Calculated properties

DFT-r2SCAN predicts that Ba5Al5P [P-6m2] has a worst-axis resistivity scaling figure of merit ρ0 × λ of 179 ×10⁻¹⁶ Ω m². r2SCAN+rVV10 gives Y4GeSbTe2 [P2/m] a worst-axis resistivity scaling figure of merit ρ0 × λ of 31.1 ×10⁻¹⁶ Ω m². DFT-r2SCAN predicts that La4CoPd3 [Pmm2] has a worst-axis resistivity scaling figure of merit ρ0 × λ of 23.8 ×10⁻¹⁶ Ω m². DFT-r2SCAN predicts that Fe4Ni7Pd [P-1] has a worst-axis resistivity scaling figure of merit ρ0 × λ of 12.8 ×10⁻¹⁶ Ω m² and a current spin polarization of 81 %. DFT-r2SCAN gives Ti4Nb3Mo4 [C2/m] a worst-axis resistivity scaling figure of merit ρ0 × λ of 15.1 ×10⁻¹⁶ Ω m². DFT-r2SCAN predicts that Ca2Pd6ZnB [R-3m] has a worst-axis resistivity scaling figure of merit ρ0 × λ of 26.3 ×10⁻¹⁶ Ω m². DFT-r2SCAN predicts that PtCu5Ga2 [Pbam] has a worst-axis resistivity scaling figure of merit ρ0 × λ of 11.7 ×10⁻¹⁶ Ω m². DFT-r2SCAN gives Sr2Zn4SnSi3 [P-4m2] a worst-axis resistivity scaling figure of merit ρ0 × λ of 201 ×10⁻¹⁶ Ω m².